r²SCAN+rVV10 run on Be2GeSiP4 (I-4) finished: elongation of the Wulff shape = 1.07, Wulff shape flatness = 1, Wulff area fraction of the main facet family = 37 %, average surface energy γ_avg of the Wulff particle = 1.39 J/m², 5 nm particle formation energy = -0.213 eV per atom, ECS sphericity = 0.96
r²SCAN+rVV10 run on Ba2InAsTe2 (Pnma) finished: net magnetization = 0.0 μB/atom
DFT (r2SCAN) run on Rh₂Sr₃O₉ (R-3c), (11-26) face finished: surface energy = 0.7 J/m²
r²SCAN+rVV10 run on Sr2(CN2)F2 (Cmce) finished: D_calc = 4.08 g cm⁻³, E_hull (compound itself excluded from the hull) = 6 meV/atom, cohesive energy = 5.69 eV per atom
DFT-PBEsol run on ZrGeSi (Cmcm), (010) surface finished: electron work function = 4.2 eV
G0W0 from HSE06 with spin-orbit coupling run on CdSiN₂ (Pna2₁), start: HSE06 finished: computed Eg = 3.4 eV
r²SCAN+U run on Ti₆V₈O₂₈BP (P1) finished: D_calc = 3.92 g cm⁻³, E_hull (compound itself excluded from the hull) = 92 meV/atom
DFT (r2SCAN) run on Sr2CrRuO8 (I-4m2) finished: incompressibility = 66 GPa
r²SCANh run on NbSb₃₁O₄₈ (P1) finished: D_calc = 5.66 g cm⁻³
DFT (r2SCAN) run on Na12Nb4O15(O2) (P1) finished: shear modulus G = 36 GPa, elastic modulus (E) = 91 GPa
DFT (r2SCAN) run on Mg2Ni6C (Fm-3m) finished: heat of formation = -0.2 eV per atom
r²SCAN+rVV10 run on CO₂ (R-3m) finished: heat of formation = -1.4 eV per atom
DFT (r2SCAN) run on Ti₂ZrN (Cmmm) finished: heat of formation = -1.1 eV per atom
r²SCAN+rVV10 run on PtTa₂Se₆ (Cc) finished: D_calc = 8.24 g cm⁻³, E_hull (compound itself excluded from the hull) = 14 meV/atom, cohesive energy = 5.10 eV per atom, electronic density of states at the Fermi level N(EF) = 0.15 per eV per atom
DFT (r2SCAN) run on CoFeMnSb (P2₁/m) finished: shear modulus G = 38 GPa, elastic modulus (E) = 101 GPa
revTPSS run on Al₃IrTc (I4mm) finished: mean atomic volume = 14 A^3/atom
DFT (r2SCAN) run on Al₂Pt₃Th (P6/mmm) finished: D_calc = 13.48 g cm⁻³, E_hull (compound itself excluded from the hull) = 107 meV/atom, cohesive energy = 6.13 eV per atom, electronic density of states at the Fermi level N(EF) = 0.47 per eV per atom
hybrid DFT (HSE06) run on LiMgOF (Pnma) finished: computed minimum direct energy gap = 5.87 eV
r²SCAN+U run on TlCu₃Ni₃GaP₈O₂₈ (P1) finished: incompressibility = 90 GPa
hybrid DFT (HSE06) run on Zn₄KP₃ (Cmcm) finished: computed minimum direct energy gap = 1.23 eV
DFT (r2SCAN) run on YRu2P2 (I4/mmm) finished: shear modulus G = 107 GPa, elastic modulus (E) = 267 GPa
r²SCAN+rVV10 run on InZn₄Na₃F₁₂ (Pmc2₁) finished: self-trapped hole (STH) level above Ev = 2.67 eV, stabilisation energy of the self-trapped hole relative to the delocalised hole = 1.14 eV
r²SCAN+rVV10 run on CuSr₂BaSbTe₂ (P6₃/mmc) finished: incompressibility = 42 GPa
DFT (r2SCAN) run on Cd₂Pd₄TiHfMg₂ (C2/m) finished: mean atomic volume = 17 A^3/atom
DFT (r2SCAN) run on Zr₄Tl₂N₃ (R-3m) finished: net magnetization = 0.0 μB/atom
r²SCAN+rVV10 run on TiSc₂₂GdTe₁₂S₂₄ (Pm) (remark: the magnetic order is undecided) finished: net magnetization = 0.1 μB/atom
DFT (r2SCAN) run on WRh3 (P63/mmc), (0001) surface finished: electron work function = 5.3 eV
DFT (r2SCAN) run on Hf₂MgSrO₆ (P4₂/nmc), (001) face finished: surface energy = 1.4 J/m²
the study of a defect in HSE06 (on r²SCAN's structures) run on Ti₂InLaSb₂O₁₂ (P312), Hᵢ finished: HSE06 donor level of Hi below the conduction band minimum = 0.44 eV, HSE06-calculated depth ΔE of the deepest defect level from the closer of Ec and Ev = 0.44 eV
r²SCAN+rVV10 run on AcNaTe₂ (R-3m), neutral Va_{Te} finished: M_tot(with vacancy) − M_tot(pristine) = 0.00 μB
DFT (r2SCAN) run on CdAg₂SiS₄ (P2₁/c) finished: mean atomic volume = 22 A^3/atom
r²SCAN+U run on sigma-Ni₂P₂O₇ finished: heat of formation = -2.1 eV per atom